HfMn4Al (space group #216), Zn_Mn, on 1 of 16 sublattice sites by r2SCAN -> lattice constant a 7.268 Å, mean distance from the doped site to its 6 nearest neighbours 2.525 Å, change in volume per atom 22.93 %
AgAl (100) surface (space group #129), slab thickness = 7.1 Å by HSE06 (remark: doubtful) -> work function 4.00 eV